Calculations on Se substituting for S (site 4 of 6) in PdTiMoS6 (space group Cm) (1 in 18) with rev-vdW-DF2 (remark: doubtful: it includes the strain energy of another functional's geometry) yield a substitution energy of 0.42 eV.

With GGA-PBEsol, we obtain for I substituting for S in Zn2SeS (space group P-4m2) (1 in 8) (remark: doubtful: it includes the strain energy of another functional's geometry) a substitution energy of 2.12 eV.

Calculations on Cu incorporated on the Cr sublattice in Sr3CrN3 (space group P63/m, No. 176) (1 of 4 replaced) with AM05 (remark: doubtful: it includes the strain energy of another functional's geometry) yield a substitution energy of 2.98 eV.

With PET-OMAD-S (machine-learned potential), we obtain for As substituting for Si (next to 3 Hf and 6 Rh) in Hf3Rh3Si2Ge (space group P3) (1 in 6) a substitution energy of 0.68 eV.

With GGA-PBE, we obtain for Mo incorporated on the Ta sublattice in TaVC2 (space group R-3m, No. 166) (1 of 7 replaced) (remark: doubtful: it includes the strain energy of another functional's geometry) a substitution energy of 1.28 eV.

Calculations on Hg incorporated on the Pt sublattice in PtAsCu6 (space group Fm-3m, No. 225) (1 of 4 replaced) with PET-OMat-S (machine-learned potential) yield a substitution energy of 1.40 eV.

With GGA-PBE, we obtain for Ga incorporated on the Hg sublattice in a sheet of mercuric sulfate (1 of 4 replaced) a substitution energy of -2.49 eV.

With r2SCAN+D3(BJ)-ATM, we obtain for Ga incorporated on the Si sublattice (site 2 of 3) in WSiC2 (space group P3m1, No. 156) (1 of 12 replaced) a substitution energy of 1.04 eV.

With GGA-PBE, we obtain for Ni incorporated on the Co sublattice in Heusler FeCo2Ge (space group Fm-3m, No. 225) (1 of 16 replaced) a substitution energy of 0.14 eV.

With r²SCAN, we obtain for Pd incorporated on the Pt sublattice in PtIn2 (space group Fm-3m, No. 225) (1 of 8 replaced) a substitution energy of 0.38 eV.

With r²SCAN, we obtain for As incorporated on the P sublattice (site 2 of 3) in a sheet of silicon phosphide (1 of 18 replaced) (remark: doubtful: it includes the strain energy of another functional's geometry) a substitution energy of 0.14 eV.

Calculations on Al substituting for B in InBP2 (space group P-4m2) (1 in 8) with PET-OMat-S+D3(BJ) (machine-learned potential) yield a substitution energy of -1.79 eV.

Calculations on N substituting for O (site 1 of 6) in MgZn5O6 (space group P3m1) (1 in 24) with MACE-MPA-0 (machine-learned potential) yield a substitution energy of 5.34 eV.

With MACE-MPA-0 (machine-learned potential), we obtain for In substituting for Sn in SnSi5 (space group P2/m) (1 in 4) a substitution energy of 0.35 eV.

With PBE+D3(BJ), we obtain for As substituting for S in In3GaSe3S (space group P3m1) (under -3% of biaxial strain in the (0001) plane (on the ordered crystal's own axes), 1 in 4) a substitution energy of 2.02 eV.

With SCAN, we obtain for Ta substituting for Nb in NbWC (space group P4/nmm) (1 in 8) (remark: doubtful: it includes the strain energy of another functional's geometry) a substitution energy of -0.09 eV.

With GGA-PBE, we obtain for Cl incorporated on the S sublattice (next to 3 Cd and 1 Zn) in CdZnSSe (space group P3m1, No. 156) (1 of 8 replaced) a substitution energy of 0.64 eV.

Calculations on Pb incorporated on the Ga sublattice in zincblende gallium(III) nitride (1 of 27 replaced) with MACE-MPA-0+D3(BJ) (machine-learned potential) yield a substitution energy of 3.72 eV.

With PET-OMat-S (machine-learned potential), we obtain for Sb incorporated on the Te sublattice in Cd2SeTe (space group R3m, No. 160) (-1.2% equibiaxial strain in (0001) ∥ cubic {111}, replacing 1 in every 7) a substitution energy of 1.49 eV.

Calculations on vanadium incorporated on the Nb sublattice in a sheet of NbWS4 (1 of 6 replaced) with GGA-PBEsol yield a substitution energy of 0.55 eV.

With PBE+D3, we obtain for P substituting for C (site 4 of 6) in SnSi5C6 (space group Cm) (1 in 12) a substitution energy of 2.47 eV.

Calculations on Bi substituting for Se (site 1 of 2) in Pb4SSe3 (space group R-3m) (1 in 12) with GGA-PBE (remark: doubtful: it includes the strain energy of another functional's geometry) yield a substitution energy of 2.19 eV.

Calculations on Sb incorporated on the Se sublattice in TaWS2Se2 (space group P-6m2, No. 187) (1 of 8 replaced) with r2SCAN+rVV10 (remark: doubtful: it includes the strain energy of another functional's geometry) yield a substitution energy of 2.29 eV.

With LDA, we obtain for Cd incorporated on the Sb sublattice (site 5 of 5) in BiSb5Se3Te6 (space group P1, No. 1) (1 of 10 replaced) a substitution energy of 0.03 eV.

With SevenNet-0 (machine-learned potential), we obtain for S substituting for Sb (site 1 of 2) in In3PSb2 (space group P3m1) (1 in 8) a substitution energy of -0.79 eV.

With r²SCAN, we obtain for Sn incorporated on the As sublattice (site 1 of 8) in InGa3As4 (space group Cm, No. 8) (1 of 24 replaced) (remark: doubtful: it includes the strain energy of another functional's geometry) a substitution energy of 1.72 eV.

Calculations on Bi incorporated on the Te sublattice (site 1 of 3) in a sheet of Sb4S3Te3 (1 of 6 replaced) with r2SCAN+D4 (remark: doubtful: it includes the strain energy of another functional's geometry) yield a substitution energy of 1.23 eV.

With MACE-MPA-0 (machine-learned potential), we obtain for Sb incorporated on the Sn sublattice (site 2 of 2) in Sn3GeO8 (space group Immm, No. 71) (1 of 6 replaced) a substitution energy of 0.98 eV.

With GGA-PBEsol, we obtain for W incorporated on the Hf sublattice in HfZr3C3N (space group R3m, No. 160) (1 of 4 replaced) a substitution energy of 2.98 eV.

With PET-OMAD-S (machine-learned potential), we obtain for Sn incorporated on the Bi sublattice in BiRuO3 (space group R3c, No. 161) (1 of 6 replaced) a substitution energy of -0.32 eV.

With GGA-PBEsol, we obtain for Ca incorporated on the Sc sublattice in Sc2AlN3 (space group Immm, No. 71) (1 of 10 replaced) a substitution energy of 3.65 eV.

With PET-OMAD-S (machine-learned potential), we obtain for vanadium incorporated on the Mo sublattice in WMoO6 (space group P4cc, No. 103) (1 of 4 replaced) a substitution energy of 0.62 eV.